{"compound": "Ba-Ag-Al compound BaAg₂Al₃", "space_group": "P6/mmm", "method": "DFT (PBEsol)", "resistivity at 300 K [μΩ cm]": 16.6}
{"compound": "calcium palladium gallium germanide (CaPdGaGe)", "space_group": "R3m", "method": "DFT (PBEsol)", "resistivity times mean free path, ρλ (mean over directions) [10⁻¹⁶ Ω m²]": 13.64, "resistivity times mean free path, ρλ (in the basal plane) [10⁻¹⁶ Ω m²]": 12.13, "resistivity times mean free path, ρλ (along c) [10⁻¹⁶ Ω m²]": 18.18, "Poisson's ratio (Hill average)": 0.329, "longitudinal speed of sound in a polycrystal [km/s]": 4.258, "transverse speed of sound in a polycrystal [km/s]": 2.151}
{"compound": "Ni5Sn", "space_group": "Cmmm", "method": "HSE06 hybrid DFT", "remark": "without LO-TO splitting", "highest zone-center phonon [cm-1]": 262}
{"compound": "LiMgP", "space_group": "R-3m", "method": "PET-OMAD-S (machine-learned potential)", "bulk modulus [GPa]": 47}